First-principles data

Task: estimate the r²SCAN on HSE06 geometries result for the germanium–aluminum complex (Ge_{Y}–Al_{Y}) in cubic Y₂O₃ (charge 0, spin 1/2, on the Y site with 6 O at a mean 2.28 Å and the Y site with 6 O at a mean 2.28 Å, about C1 symmetry, nucleus: O with 3 Y at 2.16 to 2.23 Å, 2.63 Å from the atom with the most spin) (remark: this charge is never the stable one; in a test radical the isotropic part was over 25% off the all-electron value).
Answer: isotropic hyperfine interaction with the oxygen-17 nucleus -44.3 MHz and electron–nuclear dipolar coupling constant T for ¹⁷O (A∥ = A_iso + 2T) -10.1 MHz

Task: estimate the PBEsol on HSE06 geometries result for Hf on Al's site next to N on O's site in α-Al2O3 (R-3c) (charge -1, spin 1/2, about C1 symmetry, nucleus: O with 4 Al at 1.85 to 1.98 Å, 3.36 Å from the atom with the most spin).
Answer: isotropic hyperfine interaction with the oxygen-17 nucleus -29.7 MHz, electron–nuclear dipolar coupling constant T for ¹⁷O (A∥ = A_iso + 2T) -1.08 MHz, ¹⁷O CQ 2.11 MHz and Voronoi spin population of the atom 0.027 electrons

Q: What does DD-PBE0 on HSE06 geometries give for a Tc dopant on a Zn site in wurtzite OZn (charge +1, spin 2, about Cs symmetry, nucleus: O with 3 Zn at 1.95 to 2.03 Å and 1 Tc at 2.05 Å, 2.05 Å from the atom with the most spin, mean of 2 alike)?
A: The isotropic hyperfine interaction with the oxygen-17 nucleus is -8.51 MHz, the electron–nuclear dipolar coupling constant T for ¹⁷O (A∥ = A_iso + 2T) is 1.18 MHz, the ¹⁷O CQ is 0.91 MHz and the Voronoi spin population of the atom is 0.154 electrons.

Q: What does PBEsol on HSE06 geometries give for C on O's site next to Si on Hf's site in HfZrO4 (Pc) (polar orthorhombic phase, Hf and Zr in alternate (001) planes, charge -1, spin 1/2, on the O site with 2 Hf and 2 Zr at a mean 2.19 Å, about C1 symmetry, nucleus: O with 2 Zr at 2.03 to 2.12 Å and 1 Hf at 2.04 Å, 2.48 Å from the atom with the most spin) (remark: this charge is never the stable one)?
A: The isotropic hyperfine interaction with the oxygen-17 nucleus is -35.9 MHz, the electron–nuclear dipolar coupling constant T for ¹⁷O (A∥ = A_iso + 2T) is -10.6 MHz, the ¹⁷O CQ is -1.13 MHz and the Voronoi spin population of the atom is 0.074 electrons.

Task: estimate the r²SCAN on HSE06 geometries result for the magnesium–iron complex (Mg_{Ga}–Fe_{Ga}) in monoclinic Ga₂O₃ (charge +1, spin 3/2, on the Ga site with 6 O at a mean 2.00 Å and the Ga site with 6 O at a mean 2.00 Å, about C1 symmetry, nucleus: O with 1 Fe at 1.86 Å and 2 Ga at 1.89 to 1.91 Å, 1.86 Å from the atom with the most spin) (remark: the ground state is unsure; in a test radical the isotropic part was over 25% off the all-electron value).
Answer: isotropic hyperfine interaction with the oxygen-17 nucleus -7.34 MHz and electron–nuclear dipolar coupling constant T for ¹⁷O (A∥ = A_iso + 2T) -5.20 MHz

Task: estimate the HSE06 result for W on Hf's site next to a vacancy of O in monoclinic HfO2 (P21/c) (charge +1, spin 1/2, on the O site with 4 Hf at a mean 2.20 Å, about C1 symmetry, nucleus: O with 1 W at 1.94 Å and 2 Hf at 2.13 to 2.16 Å, 1.94 Å from the atom with the most spin).
Answer: isotropic hyperfine interaction with the oxygen-17 nucleus 1.69 MHz, electron–nuclear dipolar coupling constant T for ¹⁷O (A∥ = A_iso + 2T) -7.63 MHz, Voronoi spin population of the atom 0.052 electrons and integrated p spin density inside the atomic PAW sphere 0.017 electrons

Task: estimate the HSE06 result for nickel replacing silicon (Ni_{Si}) in Si₂N₂O (Cmc2₁) (charge 0, spin 2, about C1 symmetry, nucleus: O with 2 Si at 1.61 to 1.63 Å, 3.77 Å from the atom with the most spin).
Answer: isotropic hyperfine interaction with the oxygen-17 nucleus -2.85 MHz, electron–nuclear dipolar coupling constant T for ¹⁷O (A∥ = A_iso + 2T) -1.05 MHz, ¹⁷O CQ -5.26 MHz, quadrupolar asymmetry parameter ηQ 0.17, Voronoi spin population of the atom 0.021 electrons and atomic s spin population ρs (PAW sphere) 0.002 electrons

Q: What does DD-PBE0 on HSE06 geometries give for tungsten replacing zirconium (W_{Zr}) in baddeleyite (ZrO₂) (charge -1, spin 3/2, about C1 symmetry, nucleus: O with 2 Zr at 2.00 to 2.15 Å and 1 W at 2.03 Å, 2.03 Å from the atom with the most spin)?
A: The isotropic hyperfine interaction with the oxygen-17 nucleus is 1.06 MHz, the electron–nuclear dipolar coupling constant T for ¹⁷O (A∥ = A_iso + 2T) is 1.55 MHz, the ¹⁷O CQ is -1.36 MHz and the Voronoi spin population of the atom is 0.104 electrons.

Task: estimate the DD-PBE0 on HSE06 geometries result for osmium replacing titanium (Os_{Ti}) in rutile (TiO₂) (charge +2, spin 1, about C2h symmetry, nucleus: O with 1 Os at 1.95 Å and 2 Ti at 2.00 to 2.01 Å, 1.95 Å from the atom with the most spin, mean of 2 alike).
Answer: isotropic hyperfine interaction with the oxygen-17 nucleus -2.66 MHz, electron–nuclear dipolar coupling constant T for ¹⁷O (A∥ = A_iso + 2T) 5.83 MHz, ¹⁷O CQ -3.67 MHz and Voronoi spin population of the atom 0.141 electrons

Q: What does DD-PBE0 on HSE06 geometries give for the vacancy–gallium complex (Va_{Mg}–Ga_{Mg}) in MgO (charge +2, spin 3/2, about C2v symmetry, nucleus: O with 6 Mg at 2.08 to 2.14 Å, 2.95 Å from the atom with the most spin, mean of 4 alike)?
A: The isotropic hyperfine interaction with the oxygen-17 nucleus is -0.51 MHz, the electron–nuclear dipolar coupling constant T for ¹⁷O (A∥ = A_iso + 2T) is -1.17 MHz, the ¹⁷O CQ is -0.48 MHz and the Voronoi spin population of the atom is 0.018 electrons.

Q: What does PBEsol on HSE06 geometries give for the phosphorus–aluminum complex (P_{Si}–Al_{Si}) in zircon-type HfSiO₄ (charge -1, spin 1/2, about C1 symmetry, nucleus: O with 1 P at 1.60 Å and 2 Hf at 2.20 to 2.33 Å, 1.6 Å from the atom with the most spin) (remark: this charge is never the stable one)?
A: The isotropic hyperfine interaction with the oxygen-17 nucleus is -23.3 MHz, the electron–nuclear dipolar coupling constant T for ¹⁷O (A∥ = A_iso + 2T) is -4.46 MHz, the ¹⁷O CQ is -5.53 MHz and the Voronoi spin population of the atom is 0.031 electrons.

Q: What does r²SCAN on HSE06 geometries give for the zirconium–hafnium complex (Zr_{Si}–Hf_{Si}) in quartz (SiO₂) (P3₂21) (charge -1, spin 1/2, about C1 symmetry, nucleus: O with 1 Hf at 1.92 Å and 1 Zr at 1.98 Å, 1.98 Å from the atom with the most spin) (remark: a lower, rearranged state exists; in a test radical the isotropic part was over 25% off the all-electron value)?
A: The isotropic hyperfine interaction with the oxygen-17 nucleus is -8.44 MHz and the electron–nuclear dipolar coupling constant T for ¹⁷O (A∥ = A_iso + 2T) is -10.1 MHz.